Computed values

Crystal  System  Functional  Remark  Activation barrier from the separately adsorbed reactants [eV]
the reaction Ru(PhEt)(chd)* + O* → Ru(PhEt)* + cyclo[CH(O)CH2CH2CHCHCH]* on Ru(0001) precovered with 5.0 O per nm²  1.59 nm² cell, PhEt: ethylbenzene, chd: 1,3-cyclohexadiene  rev-vdW-DF2  this method missed its lab check on clean surfaces' barriers; the barrier may be too high, as the path starts above the reactants' lowest state; the path may rise further; only an estimate, as no saddle converged  2.79